At the PBEsol on HSE06 geometries level, the (Ga_Zr + Va_O) complex in m-zirconium(IV) oxide (charge 0, spin 1/2, on the O site with 3 Zr at a mean 2.09 Å, about C1 symmetry, nucleus: Zr with 7 O at 2.06 to 2.29 Å, 3.4 Å from the atom with the most spin) (remark: hardly checked against measurements for such a metal; this charge is never the stable one; the orbital term is left out, and may be large; the isotropic part lacks core polarization) shows an axial hyperfine parameter b of ⁹¹Zr (defined by A∥ = a + 2b) of 0.37 MHz.
At the HSE06 level, the (La_Hf + Y_Hf) complex in ordered Hf₀.₅Zr₀.₅O₂ (#7) (polar orthorhombic phase, Hf and Zr in alternate (001) planes, charge -1, spin 1/2, about C1 symmetry, nucleus: Zr with 7 O at 2.04 to 2.30 Å, 4.04 Å from the atom with the most spin) (remark: this charge is never the stable one; the isotropic part lacks core polarization) shows an axial hyperfine parameter b of ⁹¹Zr (defined by A∥ = a + 2b) of -5.30 MHz.